Task: estimate the DFT (r2SCAN) result for Ba2V5SbAs4 (space group I4/m).
Answer: V/N 24.4 Å³/atom

Task: estimate the DFT (r2SCAN) result for Y2Mo3N6 (space group Pbcn).
Answer: total magnetic moment per atom 0.00 μB per atom

Task: estimate the r²SCAN+DMFT at 600 K, paramagnetic result for Ba2HfNb4O9 (space group P4/mmm) (double counting: following, bands: r2scan, kelvin: 600).
Answer: E_g (DMFT, paramagnetic) 0.0 eV, DMFT mass enhancement 1.15, Sommerfeld coefficient γ per formula unit from DMFT 8.9 mJ/(mol K²), maximum persistent local magnetic moment along one axis in the paramagnetic state (DMFT) 0.13 μ_B and maximum root-mean-square z component of the instantaneous local moment in DMFT 1.53 μ_B

Q: What does DFT (r2SCAN) give for Th2TcAuSnTe (space group R3m)?
A: The bulk modulus B_0 is 103 GPa.

Task: estimate the r²SCAN+rVV10 result for CsZr3F13 (space group P-3m1).
Answer: bulk modulus B_0 49 GPa

Q: What does DFT (r2SCAN) give for FeSiP (space group P4/nmm) (remark: the magnetic order is undecided)?
A: The total magnetic moment per atom is 0.00 μB per atom.

Q: What does DFT (r2SCAN) give for Ba2IrHO3 (space group Immm)?
A: The theoretical band gap is 0.00 eV.

Q: What does DFT (r2SCAN) give for NbFeB (space group P-62m)?
A: The ΔE_f is -0.51 eV per atom.

Task: estimate the r²SCAN+U result for InGaV2O6 (space group Ibca).
Answer: total magnetic moment per atom 0.00 μB per atom

Task: estimate the r²SCAN+rVV10 result for BiGa4Mo4Sb3Se20 (space group P1) (spin polarisation off).
Answer: ΔE_f -0.55 eV per atom

Task: estimate the r²SCAN+rVV10 result for TiSbTe4 (space group C2/m).
Answer: total magnetic moment per atom 0.00 μB per atom

Task: estimate the DFT (r2SCAN) result for PtHg (space group P4/n).
Answer: total magnetic moment per atom 0.00 μB per atom

Q: What does r²SCAN+rVV10 give for GaTiSbO6 (space group Fdd2)?
A: The ΔE_f is -2.31 eV per atom.

Task: estimate the derived from diffusion Monte Carlo on cohesion (with LDA's fixed nodes) and from the RPA on formation and cohesion (on r²SCAN's orbitals) result for barium sulfate (space group P4/nmm).
Answer: RPA underestimate of E_coh 0.31 eV per atom

Task: estimate the DFT-PBEsol result for Ti2BS (space group P6_3/mmc).
Answer: bulk modulus B_0 168 GPa

Task: estimate the r²SCAN+rVV10 result for Ag2ScSbO5 (space group P3).
Answer: V/N 13.2 Å³/atom

Q: What does hybrid DFT (HSE06) give for MgBe3TiB3P3O18 (space group P31c)?
A: The theoretical band gap is 4.42 eV.

Q: What does r²SCAN+rVV10 give for LaSc2NbS6 (space group P-1) (spin polarisation off)?
A: The V/N is 20.9 Å³/atom.

Q: What does DFT (r2SCAN) give for Mn2NF (space group I4_1/amd)?
A: The V/N is 11.7 Å³/atom.

Task: estimate the PBEsol+DMFT at 600 K with a fixed double counting, paramagnetic result for Zr2MnB6 (space group Pbam) (double counting: fixed, kelvin: 600).
Answer: E_g (DMFT, paramagnetic) 0.0 eV, DMFT mass enhancement 1.30, Sommerfeld coefficient γ per formula unit from DMFT 8.3 mJ/(mol K²), maximum persistent local magnetic moment along one axis in the paramagnetic state (DMFT) 0.40 μ_B and maximum root-mean-square z component of the instantaneous local moment in DMFT 1.92 μ_B

Task: estimate the DFT (r2SCAN) result for CrAgGe2 (space group P2_1).
Answer: highest magnetic moment on any atom 3.13 μ_B, saturation magnetization 0.00 T, abs(P(E_F)) 0.00 % and ferromagnetic stabilization energy relative to the lowest competing magnetic order -62 meV per magnetic atom

Task: estimate the r²SCAN+U result for MoAsO4 (space group Cc).
Answer: shear modulus 62 GPa and modulus of elasticity 142 GPa

Task: estimate the r²SCAN+rVV10 result for NbSe (space group C2/m).
Answer: volumetric mass density 7.37 g/cm³, ΔE vs. competing phases 47 meV atom⁻¹, atomization energy per atom 5.60 eV per atom and Fermi-level density of states 0.44 per eV per atom

Q: What does DFT (r2SCAN) give for Ti2Fe3Al (space group P6_3/mmc)?
A: The volumetric mass density is 5.94 g/cm³, the ΔE vs. competing phases is -29 meV atom⁻¹, the atomization energy per atom is 4.80 eV per atom and the Fermi-level density of states is 0.44 per eV per atom.

Task: estimate the r²SCAN+rVV10 result for NiGa2Sb3 (space group P21/m).
Answer: V/N 22.9 Å³/atom

Q: What does DFT (r2SCAN) give for MoZn5 (space group Cmmm)?
A: The total magnetic moment per atom is 0.00 μB per atom.

Task: estimate the DFT (r2SCAN) result for BeAlZrBO6 (space group P-1).
Answer: shear modulus 144 GPa and modulus of elasticity 357 GPa

Task: estimate the hybrid DFT (HSE06) result for Mn3Te2Cl4 (space group P2_1/c).
Answer: theoretical band gap 1.15 eV

Task: estimate the DFT (r2SCAN) result for Co3Cd4Sn3 (space group Im-3m).
Answer: ΔE_f 0.22 eV per atom

Q: What does DFT (r2SCAN) give for Mn2Rh3O7(OH) (space group P2_1/m)?
A: The ΔE_f is -1.33 eV per atom.

Task: estimate the DFT (r2SCAN) result for GaPO4 (space group Cmcm) (no spin).
Answer: volumetric mass density 4.14 g/cm³ and atomization energy per atom 5.16 eV per atom
Measurements on GaPO4 (P3121) find a density of 3570 kg/m³, or 3.57 g/cm³.

Q: What does r²SCAN+rVV10 give for LaMoS3 (space group Pnma)?
A: The total magnetic moment per atom is 0.00 μB per atom.